First-principles data

Formula & Space group & Method & Remark & Result \\
\hline
Ga2AsN & Cm & PBEsol & - & formation energy -0.29 eV per atom \\
NaLiTa$_{2}$O$_{6}$ (sodium lithium tantalum oxide) & Pmm2, orthorhombic & PBE & doubtful & hole effective mass (harmonic mean over directions) 1.732 m_e \\